{"compound": "tetragonal LiFeP", "space_group": "P4/nmm, No. 129", "method": "PBEsol, for its lowest face", "surface energy [J/m²]": 0.48, "electron work function [eV]": 2.94}
{"compound": "Ru2FeSi", "space_group": "Fm-3m", "method": "r2SCAN, for its lowest face", "surface energy [J/m²]": 2.49, "electron work function [eV]": 4.66}
{"compound": "rhombohedral Na4F3", "space_group": "R-3m, No. 166", "method": "r2SCAN, for its lowest face", "surface energy [J/m²]": 0.27, "electron work function [eV]": 1.91}
{"compound": "ZrGeTe", "space_group": "P4/nmm", "method": "PBEsol, for its lowest face", "surface energy [J/m²]": 0.28, "electron work function [eV]": 4.73}
{"compound": "orthorhombic Pd5Sn3", "space_group": "Cmmm, No. 65", "method": "r2SCAN, for its lowest face", "surface energy [J/m²]": 0.88, "electron work function [eV]": 4.38}
{"compound": "monoclinic NiRhSb6", "space_group": "C2/m, No. 12", "method": "r2SCAN, for its lowest face", "surface energy [J/m²]": 0.64, "electron work function [eV]": 4.71}
{"compound": "orthorhombic TiGe", "space_group": "Pnma, No. 62", "method": "r2SCAN+rVV10, for its lowest face", "surface energy [J/m²]": 1.36, "electron work function [eV]": 4.41}
{"compound": "ScZrN2", "space_group": "P4/mmm", "method": "r2SCAN, for its lowest face", "surface energy [J/m²]": 1.50, "electron work function [eV]": 2.04}
{"compound": "hexagonal HfPtAl", "space_group": "P-62m, No. 189", "method": "r2SCAN, for its lowest face", "surface energy [J/m²]": 1.84, "electron work function [eV]": 4.33}
{"compound": "Ca3Zn3Te2O12 garnet", "method": "r2SCAN, for its lowest face", "surface energy [J/m²]": 1.32}
{"compound": "ScHf2N3", "space_group": "P-3m1", "method": "r2SCAN, for its lowest face", "surface energy [J/m²]": 1.64, "electron work function [eV]": 1.93}
{"compound": "hexagonal Ti2CSe", "space_group": "P6_3/mmc, No. 194", "method": "r2SCAN, for its lowest face", "surface energy [J/m²]": 1.20, "electron work function [eV]": 4.97}
{"compound": "tetragonal HfMoN", "space_group": "P4/nmm, No. 129", "method": "r2SCAN, for its lowest face", "surface energy [J/m²]": 1.57, "electron work function [eV]": 2.95}
{"compound": "orthorhombic SrRh2Ga2", "space_group": "Fddd, No. 70", "method": "r2SCAN, for its lowest face", "surface energy [J/m²]": 1.09, "electron work function [eV]": 3.15}
{"compound": "Nb2C", "space_group": "P-3m1", "method": "r2SCAN+rVV10, for its lowest face", "surface energy [J/m²]": 2.75, "electron work function [eV]": 4.42}
{"compound": "monoclinic La3AlC3", "space_group": "P2_1/c, No. 14", "method": "r2SCAN, for its lowest face", "surface energy [J/m²]": 0.52, "ionisation potential (IP) of the facet [eV]": 2.16}
{"compound": "tetragonal Ni2MnGa", "space_group": "I4/mmm, No. 139", "method": "r2SCAN, for its lowest face", "surface energy [J/m²]": 1.68, "electron work function [eV]": 4.69}
{"compound": "orthorhombic Gd3Pd5", "space_group": "Cmcm, No. 63", "method": "r2SCAN, for its lowest face", "surface energy [J/m²]": 1.18, "electron work function [eV]": 3.57}
{"compound": "cubic CuSn4S8", "space_group": "F-43m, No. 216", "method": "r2SCAN+rVV10, for its lowest face", "surface energy [J/m²]": 0.21, "electron work function [eV]": 5.23}
{"compound": "orthorhombic Hf5Ge4", "space_group": "Pnma, No. 62", "method": "r2SCAN, for its lowest face", "surface energy [J/m²]": 1.56, "electron work function [eV]": 4.91}
{"compound": "orthorhombic Nd5Tl2Te2", "space_group": "Cmce, No. 64", "method": "r2SCAN+rVV10, for its lowest face", "surface energy [J/m²]": 0.61, "electron work function [eV]": 3.50}
{"compound": "tetragonal Sc3Mg3Pd2", "space_group": "P4/mmm, No. 123", "method": "r2SCAN, for its lowest face", "surface energy [J/m²]": 0.82, "electron work function [eV]": 3.13}
{"compound": "ScF3", "space_group": "P6/mmm", "method": "r2SCAN+rVV10, for its lowest face", "surface energy [J/m²]": 0.39, "ionisation potential (IP) of the facet [eV]": 10.47}
{"compound": "orthorhombic BaSi2", "space_group": "Pnma", "method": "r2SCAN, for its lowest face", "surface energy [J/m²]": 0.48, "ionisation potential (IP) of the facet [eV]": 3.27}
{"compound": "chalcopyrite CuGaS2", "space_group": "I-42d", "method": "r2SCAN, for its lowest face", "surface energy [J/m²]": 0.54, "ionisation potential (IP) of the facet [eV]": 5.49}
{"compound": "Th3As4", "space_group": "I-43d", "method": "r2SCAN+rVV10, for its lowest face", "surface energy [J/m²]": 1.38}
{"compound": "orthorhombic La2NiPt", "space_group": "Amm2, No. 38", "method": "r2SCAN, for its lowest face", "surface energy [J/m²]": 0.73, "electron work function [eV]": 2.38}
{"compound": "Sr3N2", "space_group": "Ia-3", "method": "r2SCAN+rVV10, for its lowest face", "surface energy [J/m²]": 0.68, "ionisation potential (IP) of the facet [eV]": 2.27}
{"compound": "tetragonal LiNi4O5", "space_group": "I4/m, No. 87", "method": "r2SCAN, for its lowest face", "surface energy [J/m²]": 1.04, "electron work function [eV]": 4.59}
{"compound": "orthorhombic HfTaAs", "space_group": "Pnma, No. 62", "method": "r2SCAN, for its lowest face", "surface energy [J/m²]": 1.78, "electron work function [eV]": 4.02}
{"compound": "orthorhombic HfGe2", "space_group": "Cmcm, No. 63", "method": "r2SCAN, for its lowest face", "surface energy [J/m²]": 1.04, "electron work function [eV]": 4.65}
{"compound": "orthorhombic FePt5Ga2", "space_group": "Cmmm, No. 65", "method": "r2SCAN, for its lowest face", "surface energy [J/m²]": 1.58, "electron work function [eV]": 5.10}